Computed values

MgCd₃Se₃Te(11-20) (space group P3m1, #156), 6.5 Å thick layer by r2SCAN meta-GGA -> valence band maximum below the vacuum level 5.91 eV
CuFeSb(11-20) (space group R3m, #160), 6.1 Å thick layer by HSE06 hybrid DFT (remark: doubtful: it includes the strain energy of another functional's geometry) -> γ_surf 0.79 J m⁻²
Mg4Cu2Zn (space group R-3m), (0001) surface, 7.0 Å film by r2SCAN meta-GGA -> calculated energy gap 0.00 eV
BaTaRuAs₂ (space group I-4m2, #119), substitutional gallium on the arsenic site, substituted fraction x = 1/10 by r2SCAN meta-GGA -> substitution energy 1.36 eV
AuInTe₂ (space group Pccm, #49) by r²SCAN+rVV10 -> hole effective mass (harmonic mean over directions) 0.380 m_e
Ta₃In₂Se₆ (space group C2, #5), neutral indium antisite on the tantalum site (site 2 of 2), 33-atom simulation cell, with respect to the elemental phases by r2SCAN meta-GGA (remark: doubtful: the cells may differ in a second way, such as a distortion that only some of them made, so their differences needn't come from the stated change) -> defect formation energy 2.59 eV
Nb₃CN₂ (space group R32, #155), substitutional hafnium on the niobium site (site 1 of 2), substituted fraction x = 1/24 by GGA-PBEsol -> substitution energy -0.73 eV
La₃Ni₄Ga₂ (space group C2/m, #12), substitutional aluminum on the gallium site, substituted fraction x = 1/6 by HSE06 hybrid DFT -> average DOS within approximately ±0.4 eV of the Fermi level 0.588 states/eV per atom
TiCuSb(001) (space group I4/mmm, #139), 13.4 Å thick layer by r2SCAN meta-GGA -> E_vac − E_F 3.69 eV
Y₄Pd₃Cu (space group Pmm2, #25) by r²SCAN+SOC -> average DOS within approximately ±0.4 eV of the Fermi level 0.645 states/eV per atom
Fe₄Pt₃Pd₂(001) (space group C2/m, #12), 23.0 Å thick layer by r2SCAN meta-GGA -> magnetic moment 1.65 μ_B/atom
CaHgO₂(11-20) (space group P6₃/mmc, #194), 3.6 Å thick layer by r²SCAN+D3(BJ)-ATM -> valence band maximum below the vacuum level 5.64 eV